Formula, Space group, Theory, Result
OsSr2LiN4, "P21/m, no. 11", r²SCAN shifted to the HSE06 gap, refractive index at 589 nm (nearly perpendicular to the bc plane) 1.74; refractive index at 589 nm (along b) 1.71; refractive index at 589 nm (at 9° from c) 2.25
NbTlLi6O6, "R-3m, no. 166", r²SCAN shifted to the HSE06 gap + SOC, refractive index at 589 nm (across c) 2.22; refractive index at 589 nm (along c) 2.14
ReK2O4, "C2/m, no. 12", r²SCAN shifted to the HSE06 gap, refractive index at 589 nm (nearly perpendicular to the ab plane) 1.79; refractive index at 589 nm (at 9° from a) 1.87; refractive index at 589 nm (at 13° from b) 1.95
Sr2TeSe, "R3m, no. 160", r²SCAN+rVV10 shifted to the HSE06 gap, refractive index at 589 nm (across c) 2.40; refractive index at 589 nm (along c) 2.49
C9H12O4, "P-1, no. 2", r²SCAN+rVV10 shifted to the HSE06 gap, refractive index at 589 nm (nearly perpendicular to the ac plane) 1.58; refractive index at 589 nm (at 34° from c) 1.66; refractive index at 589 nm (at 38° from a) 1.69
Ga2RaBr8, "C2/m, no. 12", r²SCAN+rVV10 shifted to the HSE06 gap, refractive index at 589 nm (along b) 1.87; refractive index at 589 nm (at 51° from a) 1.88; refractive index at 589 nm (at 32° from c) 1.90
C8H2Cl5N, "P21/m, no. 11", r²SCAN+rVV10 shifted to the HSE06 gap, refractive index at 589 nm (along b) 1.66; refractive index at 589 nm (at 45° from a) 2.00; refractive index at 589 nm (at 37° from c) 2.08
C10H9Cl4N3Pt, P21/m, r²SCAN+rVV10 shifted to the HSE06 gap, refractive index at 589 nm (at 6° from a) 1.93; refractive index at 589 nm (nearly perpendicular to the ab plane) 2.16; refractive index at 589 nm (along b) 2.20
TbAg(C2O4)(SO4)·H2O, "C2/m, no. 12", r²SCAN+rVV10 shifted to the HSE06 gap, refractive index at 589 nm (along b) 1.66; refractive index at 589 nm (at 19° from c) 1.66; refractive index at 589 nm (at 45° from a) 1.80
Pa3LaN6, "P21/m, no. 11", r²SCAN shifted to the HSE06 gap, refractive index at 589 nm (at 9° from c) 3.21; refractive index at 589 nm (along b) 3.30; refractive index at 589 nm (nearly perpendicular to the bc plane) 3.36
W4Na2O13, "C2/m, no. 12", r²SCAN shifted to the HSE06 gap, refractive index at 589 nm (at 46° from a) 2.12; refractive index at 589 nm (at 39° from c) 2.19; refractive index at 589 nm (along b) 2.37
HgTl3Na3Cl8, "R-3m, no. 166", r²SCAN+rVV10 shifted to the HSE06 gap, refractive index at 589 nm (across c) 1.90; refractive index at 589 nm (along c) 1.95
Ni3CuLi4O8, "C2/m, no. 12", r²SCAN+U shifted to the HSE06 gap, refractive index at 589 nm (at 22° from a) 2.41; refractive index at 589 nm (at 11° from c) 2.82; refractive index at 589 nm (along b) 3.04
CdK2Rb2As2, "R-3m, no. 166", r²SCAN+rVV10 shifted to the HSE06 gap, refractive index at 589 nm (across c) 2.49; refractive index at 589 nm (along c) 3.58
CsTi2(PO3F)2(PO4)F2, P2/c, r²SCAN shifted to the HSE06 gap, refractive index at 589 nm (nearly perpendicular to the bc plane) 1.63; refractive index at 589 nm (along b) 1.68; refractive index at 589 nm (at 10° from c) 1.69
MgK2H2F2, "I4/mmm, no. 139", r²SCAN shifted to the HSE06 gap, refractive index at 589 nm (across c) 1.57; refractive index at 589 nm (along c) 1.52